Computed values

Ba2AgIn3Al4 in P-4m2 | r2SCAN | unscreened free-carrier plasma energy ħω_p 3.71 eV | smallest principal Drude plasma energy ħω_p 2.38 eV | lowest plasmon energy 11.19 eV | fraction of incident sunlight absorbed by an opaque specimen 41 % | luminous transmittance of a 10 nm thick film 18 % | hyperbolic bandwidth 0.00 eV
rhodium tin telluride (Rh4Sn3Te) in Pm | r2SCAN | unscreened free-carrier plasma energy ħω_p 3.28 eV | smallest principal Drude plasma energy ħω_p 2.20 eV | lowest plasmon energy 17.78 eV | fraction of incident sunlight absorbed by an opaque specimen 48 % | luminous transmittance of a 10 nm thick film 25 % | hyperbolic bandwidth 0.00 eV
intermetallic BaPdBi in P63/mmc | r2SCAN+rVV10 | unscreened free-carrier plasma energy ħω_p 3.96 eV | smallest principal Drude plasma energy ħω_p 1.06 eV | lowest plasmon energy 2.73 eV | width of the transparency window above the plasmon 0.00 eV | plasmonic figure of merit −ε′/ε″ at 633 nm 0.06 | fraction of incident sunlight absorbed by an opaque specimen 51 %
terbium rhenium carbide (Tb2ReC2) in Pnma | r2SCAN | unscreened free-carrier plasma energy ħω_p 2.50 eV | smallest principal Drude plasma energy ħω_p 2.17 eV | lowest plasmon energy 17.07 eV | fraction of incident sunlight absorbed by an opaque specimen 54 % | luminous transmittance of a 10 nm thick film 33 % | hyperbolic bandwidth 0.00 eV
intermetallic La2Rh2Sn in Immm | r2SCAN | unscreened free-carrier plasma energy ħω_p 3.83 eV | smallest principal Drude plasma energy ħω_p 2.98 eV | lowest plasmon energy 11.74 eV | fraction of incident sunlight absorbed by an opaque specimen 46 % | luminous transmittance of a 10 nm thick film 25 % | hyperbolic bandwidth 0.00 eV
intermetallic Ag2Zn in C2/m | r2SCAN | unscreened free-carrier plasma energy ħω_p 8.10 eV | smallest principal Drude plasma energy ħω_p 7.77 eV | plasmonic figure of merit −ε′/ε″ at 633 nm 3.4 | fraction of incident sunlight absorbed by an opaque specimen 15 % | luminous transmittance of a 10 nm thick film 43 % | hyperbolic bandwidth 0.00 eV
Y6InP2S3 in C2/m | r2SCAN | unscreened free-carrier plasma energy ħω_p 3.18 eV | smallest principal Drude plasma energy ħω_p 2.99 eV | lowest plasmon energy 16.43 eV | fraction of incident sunlight absorbed by an opaque specimen 58 % | luminous transmittance of a 10 nm thick film 52 % | hyperbolic bandwidth 0.00 eV
Ni7GaAs2Te2 in I4/mmm | r2SCAN | unscreened free-carrier plasma energy ħω_p 4.73 eV | smallest principal Drude plasma energy ħω_p 1.56 eV | lowest plasmon energy 18.37 eV | plasmonic figure of merit −ε′/ε″ at 633 nm 0.55 | fraction of incident sunlight absorbed by an opaque specimen 32 % | luminous transmittance of a 10 nm thick film 26 %
intermetallic NbRu6Al5 in Cmmm | r2SCAN | unscreened free-carrier plasma energy ħω_p 4.63 eV | smallest principal Drude plasma energy ħω_p 4.32 eV | lowest plasmon energy 23.04 eV | fraction of incident sunlight absorbed by an opaque specimen 46 % | luminous transmittance of a 10 nm thick film 36 % | hyperbolic bandwidth 0.00 eV
SrAg5In2 in Immm | r2SCAN | unscreened free-carrier plasma energy ħω_p 5.58 eV | smallest principal Drude plasma energy ħω_p 5.07 eV | lowest plasmon energy 7.33 eV | plasmonic figure of merit −ε′/ε″ at 633 nm 1.5 | fraction of incident sunlight absorbed by an opaque specimen 24 % | luminous transmittance of a 10 nm thick film 37 %
intermetallic Pd3Au2Sn in Cmmm | r2SCAN | unscreened free-carrier plasma energy ħω_p 5.38 eV | smallest principal Drude plasma energy ħω_p 4.74 eV | plasmonic figure of merit −ε′/ε″ at 633 nm 0.51 | fraction of incident sunlight absorbed by an opaque specimen 36 % | luminous transmittance of a 10 nm thick film 32 % | hyperbolic bandwidth 0.00 eV
yttrium platinum antimonide (YPt7Sb2) in I4/mmm | r2SCAN | unscreened free-carrier plasma energy ħω_p 4.44 eV | fraction of incident sunlight absorbed by an opaque specimen 39 % | luminous transmittance of a 10 nm thick film 19 % | hyperbolic bandwidth 0.00 eV | mean interband ε″ (800–2500 nm) 43
barium lanthanum sulfide (BaLaS2) in P63/mmc | r2SCAN+rVV10 | unscreened free-carrier plasma energy ħω_p 3.47 eV | smallest principal Drude plasma energy ħω_p 3.38 eV | lowest plasmon energy 1.75 eV | width of the transparency window above the plasmon 0.00 eV | fraction of incident sunlight absorbed by an opaque specimen 64 % | luminous transmittance of a 10 nm thick film 82 %
intermetallic Y3Zn3Ga2 in Cmcm | r2SCAN | unscreened free-carrier plasma energy ħω_p 2.70 eV | smallest principal Drude plasma energy ħω_p 2.11 eV | lowest plasmon energy 13.52 eV | plasmonic figure of merit −ε′/ε″ at 633 nm 0.24 | fraction of incident sunlight absorbed by an opaque specimen 44 % | luminous transmittance of a 10 nm thick film 31 %
CsCl-type LaIn in Pm-3m | r2SCAN | unscreened free-carrier plasma energy ħω_p 3.19 eV | lowest plasmon energy 10.16 eV | plasmonic figure of merit −ε′/ε″ at 633 nm 0.09 | fraction of incident sunlight absorbed by an opaque specimen 38 % | luminous transmittance of a 10 nm thick film 21 % | mean interband ε″ (800–2500 nm) 39
tungsten nickel boride (W2NiB2) in P4/mbm | r2SCAN | unscreened free-carrier plasma energy ħω_p 4.48 eV | smallest principal Drude plasma energy ħω_p 4.37 eV | fraction of incident sunlight absorbed by an opaque specimen 42 % | luminous transmittance of a 10 nm thick film 19 % | hyperbolic bandwidth 0.00 eV | mean interband ε″ (800–2500 nm) 36
intermetallic Sr2Ir4GaSn3 in P-4m2 | r2SCAN | unscreened free-carrier plasma energy ħω_p 3.78 eV | smallest principal Drude plasma energy ħω_p 2.80 eV | lowest plasmon energy 12.92 eV | plasmonic figure of merit −ε′/ε″ at 633 nm 0.21 | fraction of incident sunlight absorbed by an opaque specimen 41 % | luminous transmittance of a 10 nm thick film 28 %
Ta2Pt9Cu in P4/mmm | r2SCAN | unscreened free-carrier plasma energy ħω_p 2.90 eV | fraction of incident sunlight absorbed by an opaque specimen 39 % | luminous transmittance of a 10 nm thick film 11 % | hyperbolic bandwidth 0.00 eV | mean interband ε″ (800–2500 nm) 38
intermetallic PtCu2Au in Cmmm | r2SCAN | unscreened free-carrier plasma energy ħω_p 6.41 eV | smallest principal Drude plasma energy ħω_p 6.28 eV | plasmonic figure of merit −ε′/ε″ at 633 nm 0.49 | fraction of incident sunlight absorbed by an opaque specimen 33 % | luminous transmittance of a 10 nm thick film 24 % | hyperbolic bandwidth 0.00 eV
magnesium nickel phosphide (Mg2Ni21P6) in Fm-3m | r2SCAN | unscreened free-carrier plasma energy ħω_p 2.21 eV | lowest plasmon energy 20.56 eV | plasmonic figure of merit −ε′/ε″ at 633 nm 0.33 | fraction of incident sunlight absorbed by an opaque specimen 43 % | luminous transmittance of a 10 nm thick film 31 % | mean interband ε″ (800–2500 nm) 45
intermetallic SrCu3Al5 in Cmcm | r2SCAN | unscreened free-carrier plasma energy ħω_p 4.43 eV | smallest principal Drude plasma energy ħω_p 3.72 eV | lowest plasmon energy 13.84 eV | plasmonic figure of merit −ε′/ε″ at 633 nm 0.04 | fraction of incident sunlight absorbed by an opaque specimen 36 % | luminous transmittance of a 10 nm thick film 17 %
intermetallic Mg8Au3Sn2 in Cmmm | r2SCAN | unscreened free-carrier plasma energy ħω_p 4.18 eV | smallest principal Drude plasma energy ħω_p 3.50 eV | lowest plasmon energy 10.53 eV | plasmonic figure of merit −ε′/ε″ at 633 nm 0.25 | fraction of incident sunlight absorbed by an opaque specimen 38 % | luminous transmittance of a 10 nm thick film 27 %
intermetallic RhIr5Al6 in Cmmm | r2SCAN | unscreened free-carrier plasma energy ħω_p 4.23 eV | smallest principal Drude plasma energy ħω_p 4.14 eV | lowest plasmon energy 21.38 eV | fraction of incident sunlight absorbed by an opaque specimen 49 % | luminous transmittance of a 10 nm thick film 33 % | hyperbolic bandwidth 0.00 eV
lanthanum palladium gallium silicide (La2Pd3Ga4Si) in P-4m2 | r2SCAN | unscreened free-carrier plasma energy ħω_p 4.15 eV | smallest principal Drude plasma energy ħω_p 2.50 eV | lowest plasmon energy 13.01 eV | plasmonic figure of merit −ε′/ε″ at 633 nm 0.33 | fraction of incident sunlight absorbed by an opaque specimen 39 % | luminous transmittance of a 10 nm thick film 28 %
intermetallic Mg7In2 in P-31m | r2SCAN | unscreened free-carrier plasma energy ħω_p 6.66 eV | smallest principal Drude plasma energy ħω_p 6.20 eV | lowest plasmon energy 11.17 eV | plasmonic figure of merit −ε′/ε″ at 633 nm 2.4 | fraction of incident sunlight absorbed by an opaque specimen 11 % | luminous transmittance of a 10 nm thick film 19 %
copper gold silicide (Cu5Au2Si) in I4/mmm | r2SCAN | unscreened free-carrier plasma energy ħω_p 7.22 eV | smallest principal Drude plasma energy ħω_p 6.99 eV | lowest plasmon energy 12.89 eV | plasmonic figure of merit −ε′/ε″ at 633 nm 1.0 | fraction of incident sunlight absorbed by an opaque specimen 28 % | luminous transmittance of a 10 nm thick film 35 %
intermetallic NiAuSn2 in P-3m1 | r2SCAN | unscreened free-carrier plasma energy ħω_p 6.45 eV | smallest principal Drude plasma energy ħω_p 4.97 eV | lowest plasmon energy 14.48 eV | plasmonic figure of merit −ε′/ε″ at 633 nm 0.32 | fraction of incident sunlight absorbed by an opaque specimen 33 % | luminous transmittance of a 10 nm thick film 22 %
strontium rhodium tin antimonide (SrRh6Sn3Sb) in P-6m2 | r2SCAN | unscreened free-carrier plasma energy ħω_p 3.27 eV | smallest principal Drude plasma energy ħω_p 2.99 eV | lowest plasmon energy 14.93 eV | plasmonic figure of merit −ε′/ε″ at 633 nm 0.07 | fraction of incident sunlight absorbed by an opaque specimen 45 % | luminous transmittance of a 10 nm thick film 27 %
intermetallic CuAu2Sn4 in C2/m | r2SCAN | unscreened free-carrier plasma energy ħω_p 6.61 eV | smallest principal Drude plasma energy ħω_p 6.19 eV | lowest plasmon energy 13.07 eV | plasmonic figure of merit −ε′/ε″ at 633 nm 1.1 | fraction of incident sunlight absorbed by an opaque specimen 23 % | luminous transmittance of a 10 nm thick film 18 %
La2Pd4ZnSn3 in P-4m2 | r2SCAN | unscreened free-carrier plasma energy ħω_p 3.95 eV | smallest principal Drude plasma energy ħω_p 3.39 eV | lowest plasmon energy 11.45 eV | plasmonic figure of merit −ε′/ε″ at 633 nm 0.25 | fraction of incident sunlight absorbed by an opaque specimen 41 % | luminous transmittance of a 10 nm thick film 37 %
Pd3Au2Zn2 in R-3m | r2SCAN | unscreened free-carrier plasma energy ħω_p 5.48 eV | smallest principal Drude plasma energy ħω_p 5.42 eV | plasmonic figure of merit −ε′/ε″ at 633 nm 0.38 | fraction of incident sunlight absorbed by an opaque specimen 36 % | luminous transmittance of a 10 nm thick film 28 % | hyperbolic bandwidth 0.00 eV
PtGeBi in P213 | r2SCAN | unscreened free-carrier plasma energy ħω_p 2.88 eV | lowest plasmon energy 15.32 eV | plasmonic figure of merit −ε′/ε″ at 633 nm 0.10 | fraction of incident sunlight absorbed by an opaque specimen 34 % | luminous transmittance of a 10 nm thick film 16 % | mean interband ε″ (800–2500 nm) 61